Simulation summary

When Ag<sub>2</sub>CuF<sub>4</sub> (C2/m, #12) is calculated with DFT (r2SCAN), the atomic volume is 12.9 Å3/atom.
When Y<sub>5</sub>NbRu<sub>6</sub> (Immm, #71) is calculated with DFT (r2SCAN), the mean imaginary part of the interband dielectric function from 800 to 2500 nm is 19.
When NaLiPbF<sub>6</sub> (P-31c, #163) is calculated with r²SCAN shifted to the HSE06 gap, the refractive index n (λ → ∞) is 1.50, the electronic contribution to the dielectric constant is 2.24, the RI at 589 nm is 1.51, the optical anisotropy Δn in the long-wavelength limit is 0.038, the Δn(589 nm) is 0.041 and the ν<sub>d</sub> is 45.
When LaAuInGa (F-43m, #216) is calculated with DFT (r2SCAN), the D(E<sub>F</sub>) is 0.35 per eV per atom.
We ran r²SCAN + spin-orbit coupling on Cs2InAlCl6 (Fm-3m) and found that its band gap E<sub>g</sub> including spin-orbit coupling (r2SCAN) is 3.08 eV.
We ran r²SCAN+rVV10 on C<sub>19</sub>H<sub>15</sub>O<sub>2</sub>P (P-1, #2) and found that its energy above the convex hull is 211 meV/atom, its cohesive energy (E<sub>coh</sub>) is 5.24 eV per atom and its volumetric mass density is 1.40 g cm⁻³.
When InGaCr<sub>2</sub>O<sub>6</sub> (R3, #146) is calculated with r²SCAN+U, the bulk modulus B<sub>0</sub> is 217 GPa.
We ran r²SCAN shifted to the HSE06 gap on Ba8In8O19 (Cm) and found that its refractive index n (λ → ∞) is 2.04, its electronic contribution to the dielectric constant is 4.17, its RI at 589 nm is 2.14, its optical anisotropy Δn in the long-wavelength limit is 0.059, its Δn(589 nm) is 0.094 and its optical absorption edge at 1 μm⁻¹ (direct transitions only) is 2.80 eV.